rVV10 run on CaMnCl4 [P2/m] finished: bulk modulus K = 22 GPa
AM05 run on Pt2Al3 [P-3m1], W substituting for Pt, 1 in 18 finished: density of states within about 0.4 eV of the Fermi energy = 0.299 states/eV per atom
r²SCAN run on Pb2SSe [P4/nmm], (001) surface, 12.3 Å film finished: ionisation energy = 4.56 eV
r²SCAN run on In3Al3B2N8 [Cmm2], Pb substituting for In (site 2 of 2), 1 in 6 (remark: doubtful) finished: total spin magnetic moment of the cell = 0.500 μ_B, highest spin moment of any atom = 0.083 μ_B